First-principles data

According to r²SCAN, Ba2Mg4InGe3 (P-4m2, #115) has an unscreened Drude plasma frequency ħω_p of 3.67 eV, a lowest principal unscreened plasma frequency of 0.86 eV, a position of the lowest plasmon resonance of 11.63 eV, a total solar absorptance of an opaque surface of 51 %, a luminous transmittance of a 10 nm thick film of 28 % and a hyperbolic bandwidth of 0.19 eV.

According to r²SCAN, Y5Zr3Ni16As12 (P-62m) has a PDOS(E_F) of yttrium 4d orbitals per eV per atom of Y of 0.31, a PDOS(E_F) of zirconium 4d orbitals per eV per atom of Zr of 0.68, a PDOS(E_F) of nickel 3d orbitals per eV per atom of Ni of 0.64, a PDOS(E_F) of arsenic 4s orbitals per eV per atom of As of 0.013 and a PDOS(E_F) of arsenic 4p orbitals per eV per atom of As of 0.27.

At the r²SCAN level, Sc2Nb3Ge4 (P2_1/c, #14) shows a scandium 3d occupation number per atom of 1.9, a centroid of the occupied Sc 3d PDOS (E_F = 0) of -1.84 eV, a niobium 4d occupation number per atom of 4.4, a centroid of the occupied Nb 4d PDOS (E_F = 0) of -2.24 eV, a germanium 4s occupation number per atom of 1.3 and a centroid of the occupied Ge 4s PDOS (E_F = 0) of -9.16 eV.

At the r2SCAN+rVV10 level, RbTl2BSe3 (P2_1/m, #11) shows a hole eff. mass (14° from [10−1]) of 0.31 m_0, a hole effective mass along the b axis of 0.96 m_0 and a hole effective mass at 23° from the normal to the bc plane of 2.9 m_0.